Q: What does r²SCAN ΔSCF on r²SCAN+rVV10 geometries give for an O atom (in C13H17HfO4; bonded to 2 O) of the adsorbed product of the step O-Hf(MeCp)2(OMe)* + O3 → O-Hf(MeCp)(OMe)(MeCpO3)* (earlier: Hf(MeCp)2Me(OMe) binds at O-H and loses Me as CH4) on α-cristobalite SiO2(101) with 4.9 single silanols per nm² (coverage 0.61 per nm²) (remark: its lab check passed, but had no case like this; the product may have lower forms; less sure, as electrons probably drifted into a level that the hole pulls down)?
A: The BE(O 1s) relative to E_vac of the surface prior to adsorption (single-line experimental calibration) is 540.14 eV, the O 1s binding energy shift relative to the substrate peak is 2.16 eV and the O 1s final-state shift vs. the substrate line is -0.77 eV.

Task: estimate the ωB97M-V//ωB97X-D3(BJ) result for the gas-phase ion-pair formation e⁻ + Rh(O2CH)2 → Rh(O2CH)⁺ + O2CH⁻ + e⁻ (remark: not checked against measurements).
Answer: thermochemical threshold at 0 K 8.82 eV

Q: What does ωB97M-V/SMD//B3LYP-D4 give for the first intermediate in the aqueous cleavage of the Si-O bond of Si(NH2)3-OSiH3 (a cluster model of silicon oxynitride) by HF (3 further explicit waters, etchant at 1 mol/L, associative path; at this point: adduct)?
A: The bond order (Wiberg) of the Si–O linkage to the departing fragment is 0.64, the net atomic charge of the silicon centre from intrinsic atomic orbitals is 1.76 e and the IAO-derived partial atomic charge on the O being displaced is -1.03 e.

Task: estimate the ωB97X-D3(BJ) result for gaseous Sr(allyl) (name: (allyl)strontium).
Answer: ZPVE 1.856 eV

Task: estimate the optB88-vdW//r²SCAN+rVV10 result for the reaction [C4H9S]* + Ru(chd)(CO)3 → [C4H9S]Ru(chd)(CO)2* + CO (Ru(chd)(CO)3 = tricarbonyl(1,3-cyclohexadiene)ruthenium) at a full inhibitor layer of butanethiol (bound by BuSH → C4H9S* + ½ H2; 5.6 per nm²) on bare TiN(100) (1.78 nm² cell) (remark: not checked against measurements; from a constrained structure, not a true saddle; the reference layer relaxed to a lower form).
Answer: TS energy relative to separated reactants 5.21 eV

Q: What does ωB97M-V//ωB97X-D3(BJ) give for the gas-phase dissociation Ir(thd)(CO)2⁻ → Ir(CO)2 + thd⁻ (thd: 2,2,6,6-tetramethyl-3,5-heptanedionato) (remark: not checked against measurements)?
A: The fragmentation energy at 0 K is 2.27 eV.

Q: What does RPBE//rev-vdW-DF2 give for *CH3CHCH2 → *CH2CHCH2 + *H on NiSi2(111) (Si-terminated)?
A: The activation energy from the adsorbed reactant is 0.83 eV and the transition-state energy referenced to the vapor-phase reactant is 0.50 eV.

Task: estimate the LAK on r²SCAN geometries result for an O atom (neighbours Ga at 1.84 Å (which has 4 O), Ga at 1.88 Å (3 O), In at 2.14 Å (5 O); 2.81 Å from the defect) at interstitial H (charge -1; as H on metal; nearest metals Ga at 1.5 Å, Ga at 2.8 Å, Ga at 3.1 Å, Ga at 3.3 Å and In at 3.4 Å) in amorphous In-Ga oxide (In:Ga = 1:5) (remark: such values missed their lab check; a learned potential made the glass; usually not the lowest form at this charge).
Answer: C_Q(¹⁷O) 4.85 MHz and asymmetry parameter of the nuclear quadrupole interaction 0.41

Task: estimate the DFT-r2SCAN result for N in an interstitial site at the commensurate WSi2(110)/TiN(111) interface, WSi2 in its tetragonal form and TiN with Ti termination (one impurity atom per 0.71 nm², near-coincidence match of 4:9 surface cells, in-plane rotation 0.2°, misfit accommodated by straining TiN 1.2% and 0.4%) (remark: not checked against measurements; an idealized interface, with no sites tried inside the TiN).
Answer: ΔE_seg for the preferred segregation site, vs an interstitial site in bulk WSi2 (<0 = bound) -3.96 eV

Task: estimate the transition-state theory on r²SCAN+rVV10 result for the reaction Si-O + H2O → Si-OH + H-O of one molecule with one Si-O bond in porous organosilicate glass (SiCOH) with two methyl groups to three Si (modelled as Si27C18O45H54) (at one 1.63 Å bond picked for a low product, with the attacked Si bonded to 3 O and 1 C, and the leaving O to 2 Si at an angle of 160° to the bond) (remark: not checked against measurements; the glass is a bond-switching model; rough, as the saddle's unstable mode wasn't resolved; no tunnelling or back reaction).
Answer: log₁₀ A (pre-exponential factor A in s⁻¹, with zero-point correction, 25 °C) 11.9, decadic logarithm of the rate coefficient in s⁻¹ for a molecule in the site neighbouring the bond at 400 °C -1.2, log₁₀ of the pseudo-first-order rate constant per bond in s⁻¹, in equilibrium with gas at 1 bar and 400 °C -5.9, log₁₀ A (pre-exponential factor A in s⁻¹, with zero-point correction, 400 °C) 11.4, decadic logarithm of the rate coefficient in s⁻¹ for a molecule in the site neighbouring the bond at 900 °C 4.0 and log₁₀ of the pseudo-first-order rate constant per bond in s⁻¹, in equilibrium with gas at 1 bar and 900 °C -1.1

Q: What does r²SCAN+rVV10 give for pseudomorphic Pd on a WSe2 monolayer (2-layer film)?
A: The surface work function is 4.94 eV, the minimum first-layer–substrate Se distance is 2.53 Å, the Bader atomic charge averaged over the first layer is 0.03 e, the size of the outermost atomic layer's Hirshfeld spin moment, per atom is 0.54 Bohr magnetons and the d-band center of the top layer relative to the Fermi level is -1.59 eV.

Q: What does DFT-r2SCAN give for an O atom (bonded to 2 In, 1 Ga and 1 Zn; 3.33 Å from the defect) at an O vacancy (charge +2; the missing O was bonded to 3 In and 1 Ga; nearest metals In at 2.2 Å, Ga at 2.4 Å, In at 2.4 Å, In at 2.6 Å and Ga at 3.4 Å) in InGaZnO4 (amorphous) (remark: such values missed their lab check; a learned potential made the glass)?
A: The C_Q(¹⁷O) is -1.67 MHz and the asymmetry parameter of the nuclear quadrupole interaction is 0.88.

Q: What does r²SCAN-D4//ωB97X-D3(BJ) give for gas-phase OH⁺ formation via e⁻ + SeO2(OH) → SeO2 + OH⁺ + 2e⁻ (remark: not checked against measurements)?
A: The thermochemical threshold at 0 K is 14.20 eV.

Q: What does PBE0-D3(BJ)/SMD//B3LYP-D4 give for the aqueous cleavage of the Si-C bond of Si(NH2)3-CH2SiH3 (a cluster model of SiCN) by OH⁻ (3 further explicit waters, etchant at 1 mol/L, associative path) (remark: this method missed its lab check; the change with temperature is unreliable)?
A: The log10 of the pseudo-first-order Eyring rate constant per bond in s⁻¹ at 80 °C and 1 mol/L etchant is -4.2.

Q: What does DFT-HSE06 give for Si on La's site next to a vacancy of O in hexagonal La2O3 (P-3m1) (in its lowest form at each charge) (remark: the supercell may bias an open shell's anisotropy; its two charges lie on unlike sites or axes; not checked against measurements)?
A: The thermodynamic transition level ε(+2/+1) relative to the valence band maximum at a hydrostatic volumetric strain of -1.5% is 4.027 eV, the thermodynamic transition level ε(+2/+1) relative to the valence band maximum at a hydrostatic volumetric strain of +1.5% is 4.037 eV, the CTL (+2/+1) referenced to the valence band edge, -2% in-plane biaxial strain on (001) is 3.968 eV, the CTL (+2/+1) referenced to the valence band edge, +2% in-plane biaxial strain on (001) is 3.956 eV, the thermodynamic transition level (+2/+1) relative to the valence band maximum, uniaxial stress along [100] giving -1% strain, energetically preferred orientation is 4.010 eV and the thermodynamic transition level (+2/+1) relative to the valence band maximum, uniaxial stress along [100] giving +1% strain, energetically preferred orientation is 4.064 eV.

Task: estimate the DFT-r2SCAN result for tetragonal (P42/nmc) HfO2 with Ca on 3.12% of the cation sites and compensating vacancies on 1.56% of the O sites (clamped to the polar phase's (111) plane at +1% biaxial strain, in its own lowest orientation, one quasi-random Hf31CaO63 cell) (remark: the same calculation in r2SCAN+rVV10 missed its lab check; the tetragonal cell is distorted, and is tetragonal only on average).
Answer: relative energy with respect to the ferroelectric Pca2_1 film 44.9 meV per formula unit

Task: estimate the rev-vdW-DF2 result for gaseous Hf(hmds)(C5H5)Cl2 (from the crystal with space group P-1, 2 formula units per primitive cell, hypothetical packing copied from the Ti analogue).
Answer: dipole moment μ 3.21 D, ⟨Hf–Cl⟩ 2.360 Å, ⟨Hf–N⟩ 2.031 Å and ⟨Hf–C⟩ 2.510 Å

Task: estimate the r²SCAN on r²SCAN+rVV10 geometries result for a C atom (bonded to 3 F and C; one of 2 alike) of intact adsorbed hexafluoroacetylacetone (enol) on Mo(110), with half a layer of O in threefold hollows (2×1) (coverage 0.89 per nm²) (remark: at best metastable, as a reacted form is lower).
Answer: net Bader charge of the carbon atom in the ground state 1.80 e, Bader atomic charge q(C) in the core-hole final state, hole charge counted 0.81 e and Bader electron gain ΔN of the adsorbate in response to core ionization (overestimates the transferred charge) 0.51

Q: What does harmonic free energies on rev-vdW-DF2 give for an atomic F adlayer on the Mo/Si-terminated (110) surface of tetragonal MoSi2 (periodic surface cell of 1.25 square nanometres) (remark: not checked against measurements; rough, and ignores reactions; a lower bound, as no denser layer was counted)?
A: The steady coverage at thermodynamic equilibrium under 10 Pa F2 at 200 °C is 16.8 per nm², the steady coverage at thermodynamic equilibrium under 10 Pa F2 at 300 °C is 16.8 per nm² and the steady coverage at thermodynamic equilibrium under 10 Pa F2 at 400 °C is 16.8 per nm².

Q: What does r²SCAN+rVV10 give for the reaction Si-H + HCl → Si-Cl + H2 of one molecule with one Si-H bond in hydrogenated amorphous SiCN with 39 atomic percent hydrogen (simulated as Si36N22C28H54) (at one 1.5 Å bond picked as typical, with the attacked Si bonded to 1 H, 1 N and 2 C, and the leaving H to 1 Si, at the transition state) (remark: the glass is a bond-switching model)?
A: The net Bader charge of the silicon atom under attack is 2.74 e, the net Bader charge on the departing H is -0.19 e, the Bader charge of the chlorine from the molecule is -0.72 e and the net Bader charge on the transferring H is 0.12 e.

Q: What does rev-vdW-DF2 give for the CHCHCHCHCHO* + O* → CCHCHCHCHO* + OH* step on the (111) surface of Ni (remark: this method missed its lab check)?
A: The ΔE‡ from the separately adsorbed reactants is 1.33 eV.

Q: What does optB88-vdW//rev-vdW-DF2 give for SiCH3* → CH3* + Si* on the Co/Si-terminated CoSi(100) surface (remark: not checked against measurements)?
A: The surface reaction energy ΔE, each adsorbate in its own cell is 0.20 eV.

Task: estimate the DFT-r2SCAN result for an O atom (bonded to 2 Ga and 1 Zn; 3.70 Å from the defect) at interstitial H (charge -1; as a hydroxyl; nearest metals Zn at 2.3 Å, Ga at 2.5 Å, Zn at 2.6 Å, In at 2.8 Å and Zn at 2.9 Å) in In-Ga-Zn oxide (amorphous, 4:2:3 metal atomic ratio) (remark: such values missed their lab check; a learned potential made the glass; it may ionize in a larger cell; metals trap two of the electrons, and in HSE06 such forms are almost never as stable as charge +1; includes a lasting rearrangement of the glass).
Answer: C_Q(¹⁷O) 4.99 MHz and asymmetry parameter of the nuclear quadrupole interaction 0.85

Q: What does r²SCAN+rVV10//rev-vdW-DF2 give for the cleavage of adsorbed SiCl2N(C(CH3)(NCH3))(CH3) into surface-bound N,N'-dimethylacetamidinate and SiCl2 on the nickel-terminated (100) face of delta-Ni2Si (axes chosen so that b < a < c) (Me-amd: N,N'-dimethylacetamidinate) (remark: not checked against measurements)?
A: The surface reaction energy ΔE, each adsorbate in its own cell is 0.07 eV.